First-principles data

With DFT (r2SCAN), we obtain for InAl2NP2 in I-4m2 an effective mass of electrons of 0.13 mₑ.
Calculations on an ultrathin sheet of CoAsO₄ in C2/m (4-layer) with DFT (LDA) yield an effective mass of electrons of 0.81 mₑ.